Within rev-vdW-DF2, the reaction Ru(hfac)2(CO)2* → Ru(CF3C(O)CC(CF3)O)(hfac)(CO)2* + H* on Ru(0001) precovered with 15.7 Zn per nm² (1.59 nm² cell, hfac: hexafluoroacetylacetonate) (remark: this method missed its lab check on clean surfaces' barriers; the barrier may be too high, as the path starts above the reactants' lowest state; the clean surface was searched harder than the layer; it binds differently on the clean surface) is found to have a transition-state destabilisation relative to the clean surface, both energies referenced to the gas (positive = less stable) of 4.28 eV.
Within RPBE//rev-vdW-DF2, the surface reaction Rh(CH2CHCH2)3(ads) + O(ads) → Rh(CH2CHCH2)2(ads) + CH2CH(CH2)O(ads) on Rh(211) bearing 7.9 preadsorbed O per nm² (A = 1.78 nm²) (remark: the barrier may be far too high, as the path may not begin at the reactant's lowest pose; the surface itself rearranges; the layer rearranges into a higher form than its reference, and a lower one may exist; only an estimate, as no saddle converged; it binds differently on the clean surface; the clean surface's cell may differ in width; the clean surface's value is doubtful) is found to have a transition-state destabilisation relative to the clean surface, both energies referenced to the gas (positive = less stable) of 4.51 eV.
Within optB88-vdW//rev-vdW-DF2, the reaction MoH2Cp2* → MoH2(Cp)* + (Cp)* on Mo(110) precovered with 1.7 (Cp) per nm² (A = 1.75 nm²) (remark: the same calculation in rev-vdW-DF2 missed its lab check on clean surfaces' barriers; the clean surface was searched harder than the layer) is found to have a transition-state destabilisation relative to the clean surface, both energies referenced to the gas (positive = less stable) of 0.42 eV.
the surface reaction (CH3)2NNH2(ads) → N(CH3)2(ads) + NH2(ads) on CO-covered Ir(111) (7.8 CO per nm²) (A = 1.03 nm²) was studied in RPBE//rev-vdW-DF2 (remark: the layer rearranges into a higher form than its reference, and a lower one may exist), where its transition-state destabilisation relative to the clean surface, both energies referenced to the gas (positive = less stable) equals 2.22 eV.